Computed values

Within r²SCAN, HfTa₂P (100) (space group Cmcm, no. 63) (top layer HfTa₂P, then HfTa₂P) is found to have an outward relaxation of surface Hf atoms relative to the slab center of -0.23 angstrom, an outward relaxation of surface Ta atoms relative to the slab center of -0.06 angstrom and an outward relaxation of surface P atoms relative to the slab center of 0.08 angstrom.

Within r²SCAN+rVV10, the (101) surface of orthorhombic Bi2Se3 (space group Pnma) (ending in Se over Se, from the bulk band edges) is found to have a VBM depth below vacuum of 5.96 eV.